DD-RSH-CAM predicts that the Hf_Al defect in indium aluminum arsenide In3AlAs4 (#215) (alloy with an ordered atomic arrangement) has a nearest-neighbour Hf–As distance, charge state +1 of 2.60 Å and a Δr(Hf) from the lattice site, q = +1 of 0.01 Å.
r2SCAN gives the Hf_Ga defect in ZB AsGa a nearest-neighbour Hf–As distance, charge state +1 of 2.57 Å, a Δr(Hf) from the lattice site, q = +1 of 0.13 Å, a nearest-neighbour Hf–As distance, charge state 0 of 2.56 Å and a Δr(Hf) from the lattice site, q = 0 of 0.03 Å.